DFT-r2SCAN run on Ba₃In₂O₄S₂ (I4/mmm, #139), neutral O vacancy (V_O), 33-atom cell finished: maximum change in position of a host atom = 0.700 Å